Zr6N5 (110) (C2/m), 13.9 Å film / r2SCAN meta-GGA / vacuum work function: 3.36 eV
Ga7P3As3Sb (R3m), Sn_Ga defect (site 5 of 7), 1 in 21 / r2SCAN meta-GGA / a-axis lattice constant: 4.022 Å / lattice constant c: 68.58 Å / average distance from the dopant site to its 4 nearest neighbors: 2.615 Å / relative change in volume per atom: 1.841 %
AuAgCs2Cl2F4 (Fmmm) / GGA-PBEsol / volume: 22.7 Å3/atom
Zr2TaSe2S3Te (Cm) / rVV10 / formation energy per atom: -1.21 eV per atom
Ir2ZnGa (Fm-3m), Cd substituting for Ga, 1 in 8 / HSE06 hybrid DFT / substitution energy: 2.36 eV
AlPt2Mg (P4/mmm) / PET-OMat-S (machine-learned potential) / formation energy per atom: -0.96 eV per atom
GaNi4La2Si3 (P-4m2), neutral La_Ni defect (site 3 of 3), 30-atom cell / DFT-LDA / density of states within about 0.4 eV of the Fermi energy: 0.646 states/eV per atom
orthorhombic ZrCaO3, P_O defect (4-fold site), 1 in 24 / r2SCAN meta-GGA / total spin moment m_s of the cell: 1.001 μB / largest single-site spin moment (m_max): 0.342 μB
GaAl5As3Sb3 (P3m1), Ge substituting for As (next to 1 Al and 3 Ga), 1 in 12 / SG4 / substitution energy: 0.95 eV
Hf2Ti2VSe10 (C2/m), sheet, 2 layers / rVV10 / vacuum work function: 5.63 eV
AlNi2Ti2 (P4/mbm) / HSE12s / density of states within about 0.2 eV of the Fermi energy: 0.423 states/eV per atom
LiTl2TiCl6 (R-3), (10-10) surface, 6.0 Å film / GGA-PBEsol / surface energy γ: 0.23 J m⁻²
Nb7TaN4 (P3m1), neutral Nb_Ta defect, 48-atom cell / OFR2 / density of states within about 0.4 eV of the Fermi energy: 0.435 states/eV per atom
AlPtCa (100) (Pnma), 10.6 Å film / HSEsol / vacuum work function: 4.13 eV
Al3Au2PtTi2Hf (Amm2) / DFT-LDA / density of states within about 0.4 eV of the Fermi energy: 0.573 states/eV per atom
ZnSnBaSb2 (Cc) / GGA-PBEsol / density of states within about 0.4 eV of the Fermi energy: 0.201 states/eV per atom